First-principles data

formula & system & method & remark & result \\
\hline
the gas-phase dissociation THF → C4H7O (SMILES [CH]1CCCO1) + H & parent molecule: tetrahydrofuran & CCSD(T)//ωB97X-D3(BJ) & not checked against measurements & bond dissociation energy at 0 K 3.96 eV \\
AlAs & H on the As site & r2SCAN with HSE06 band edges & a charge may not be stable & transition level above valence band (0/-1) 1.72 eV; transition level below conduction band (0/-1) 0.37 eV; transition level above valence band (-1/-2) 1.95 eV; transition level below conduction band (-1/-2) 0.14 eV \\
AlMe3 adsorbed on fluorinated bixbyite Y2O3(111), with 3.1 bridging F per nm² & associative (non-dissociative) adsorption at 0.52 nm⁻² & RPBE-D3//r2SCAN+rVV10 & not checked against measurements & adsorption energy (against half a free Al2Me6 molecule) -1.62 eV \\
ZnO & migration of the F interstitial, path: the lowest for long-range travel within one plane, charge -1 & GGA-PBEsol & a rival form or path lies close; not checked against measurements & lowest principal value of the saddle's elastic dipole less the ground state's orientation average (positive if it expands the crystal) -0.7 eV; middle principal value of the saddle's elastic dipole less the ground state's orientation average (positive if it expands the crystal) 0.2 eV; highest principal value of the saddle's elastic dipole less the ground state's orientation average (positive if it expands the crystal) 3.9 eV \\